Calculated properties

Q: What does PBEsol give for the (110) surface of Ta3In (P4/mmm) (9.6 Å film)?
A: The surface energy σ is 2.11 J m⁻².

Q: What does r2SCAN+rVV10 give for neutral hydrogen at an interstitial site in MnFeSi₂ (P2₁) (32-atom simulation cell)?
A: The mean density of states in a window of roughly ±0.4 eV centred on EF is 0.507 states/eV per atom, the spin polarization near EF is -54.94 %, the net magnetic moment of the simulation cell (spin only) is 24.01 Bohr magnetons and the maximum local spin moment is 2.075 Bohr magnetons.

Q: What does r2SCAN+D3(BJ)-ATM give for a neutral indium vacancy (site 1 of 3) in ordered Sc₀.₄In₀.₆N (R3m) (relative to the pure elements, supercell of 30 atoms)?
A: The defect formation energy is 6.49 eV.

Q: What does LDA give for Sn substituting for Ga (site 3 of 4) in InGa4P4As (Cm) (1 in 12) (remark: doubtful: it includes the strain energy of another functional's geometry)?
A: The substitution energy E_sub is 1.59 eV.

Task: estimate the PBEsol result for CuPt-ordered GaP₀.₅As₀.₅ (R3m).
Answer: cell volume per atom 21.4 Å3/atom

Q: What does AM05 give for ordered Ta₀.₅Nb₀.₅C (R3m)?
A: The mean density of states in a window of roughly ±0.4 eV centred on EF is 0.347 states/eV per atom.

Task: estimate the BEEF-vdW result for Hf4NO (P-1).
Answer: mean density of states in a window of roughly ±0.4 eV centred on EF 0.468 states/eV per atom

Task: estimate the TASK result for Li2UBr6 (C2/m).
Answer: maximum local spin moment 2.157 Bohr magnetons

Q: What does HSEsol give for Pb₂SnSSe₂ (100) (Imm2) (film thickness 8.5 Å)?
A: The VBM depth below vacuum is 4.84 eV.

Q: What does HSE12s give for bromine at the chlorine position in a sheet of Li₂HfCl₆ (1 of 24 replaced)?
A: The VBM depth below vacuum is 8.92 eV.

Task: estimate the r2SCAN result for a neutral As vacancy (site 5 of 5) in In5AlAs5Sb (P3m1) (36-atom cell, from the pure elements) (remark: doubtful).
Answer: defect formation energy 3.05 eV

Q: What does WC give for TiWB₂ (110) (Amm2) (film thickness 6.6 Å) (remark: doubtful: it includes the strain energy of another functional's geometry)?
A: The surface energy σ is 3.58 J m⁻².

Task: estimate the HISS result for the (110) surface of KCuH2 (C2/m) (12.5 Å film).
Answer: theoretical direct band gap 3.180 eV

Task: estimate the PBEsol result for a (100)-oriented film of YRh₂Ga₂ (thickness ≈ 8 Å, indices referred to the ordered cell, Ge substituted for the outermost Ga).
Answer: mean nearest-neighbor separation 2.531 angstrom, out-of-plane distance between the outermost atoms 7.418 angstrom and nearest-neighbour distance from a substitution site to the rest of the slab 2.368 angstrom

Task: estimate the vdW-DF-cx result for phosphorus at the sulfur position in β-HgS (F4̄3m) (1 of 16 replaced) (remark: doubtful: it includes the strain energy of another functional's geometry).
Answer: substitution energy E_sub 1.41 eV

Q: What does PBEsol give for MnPbTeO₆ (112̄0) (P312) (film thickness 7.7 Å) (remark: not the ground state)?
A: The maximum local spin moment is 2.458 Bohr magnetons.